When (ethylcyclopentadienyl)(pyrrolyl)ruthenium adsorbed on a full inhibitor layer of acetic acid (bound by AcOH + OH* → C2H3O2* + H2O; 3.4 per nm²), less one molecule per cell, on amorphous SiO2 with 4.1 OH/nm² (1.45 nm² supercell) is calculated with HSE06-D3(BJ)//r2SCAN+rVV10 (remark: not checked against measurements; one patch of a glass that a learned potential made; the slab has a lower form), the adsorption energy of the intact molecule, negative when bound is -1.14 eV.

When (cyclopentadienyl)tris(dimethylamido)hafnium adsorbed on a full inhibitor layer of (dimethylamino)trimethylsilane (bound by SiMe3(NMe2) → SiC5H14N* + ½ H2; 1.9 per nm²) on Ru(0001) (clean surface) (1.57 nm² supercell) is calculated with optB88-vdW//r2SCAN+rVV10 (remark: not checked against measurements), the adsorption energy of the intact molecule, negative when bound is -0.55 eV.

When HfCl4 adsorbed on a full inhibitor layer of bis(dimethylamino)dimethylsilane (bound by SiMe2(NMe2)2 → SiC6H17N2* + ½ H2; 2.0 per nm²) on Mo(110) (clean surface) (1.54 nm² supercell) is calculated with r2SCAN+rVV10 (remark: not checked against measurements; it binds more strongly between the inhibitors), the adsorption energy of the intact molecule, negative when bound is -0.52 eV.

When Mo(CO)6 adsorbed on a full inhibitor layer of benzenethiol (bound by PhSH + NH2* → C6H5S* + NH3; 3.4 per nm²), less one molecule per cell, on amorphous Si3N4 with 4.3 NH2 and 4.3 NH per nm² (1.16 nm² cell) is calculated with HSE06-D3(BJ)//r2SCAN+rVV10 (remark: not checked against measurements; one patch of a glass that a learned potential made; the slab has a lower form), the adsorption energy of the intact molecule, negative when bound is -0.56 eV.

When (cyclopentadienyl)tris(dimethylamido)hafnium adsorbed on a full inhibitor layer of N,N-dimethylaniline (bound by PhNMe2 → C8H10N* + ½ H2; 2.0 per nm²), less one molecule per cell, on W(110) (clean surface) (1.48 nm² supercell) is calculated with rev-vdW-DF2//r2SCAN+rVV10 (remark: not checked against measurements), the adsorption energy of the intact molecule, negative when bound is -1.78 eV.

When tetrakis(ethylmethylamido)hafnium adsorbed on a full inhibitor layer of aniline (bound by aniline + OH* → C6H6N* + H2O; 4.2 per nm²) on amorphous HfO2 with 6.7 OH/nm² (1.19 nm² supercell) is calculated with r2SCAN+rVV10 (remark: not checked against measurements; crowded by its periodic images; one patch of a glass that a learned potential made), the adsorption energy of the intact molecule, negative when bound is -0.83 eV.

When tetrakis(dimethylamido)molybdenum adsorbed on a full inhibitor layer of aniline (bound by aniline → C6H6N* + ½ H2; 4.5 per nm²) on clean TiN(100) surface (1.78 nm² supercell) is calculated with optB88-vdW//r2SCAN+rVV10 (remark: not checked against measurements; its electronic state is in doubt), the adsorption energy of the intact molecule, negative when bound is -0.87 eV.